Computed values

Task: estimate the r²SCAN with HSE06 band edges result for Zn on the Ba site in rhombohedral BTO (R3m, rhombohedral) (remark: the carriers may be the host's own; a charge may not be stable; the host's gap is unsure; the carriers probably lie mostly on the host's atoms).
Answer: transition level ε(4+/2+) measured from the VBM 0.63 eV, transition level ε(4+/2+) measured down from the CBM 3.33 eV, transition level ε(2+/0) measured from the VBM 0.80 eV and transition level ε(2+/0) measured down from the CBM 3.16 eV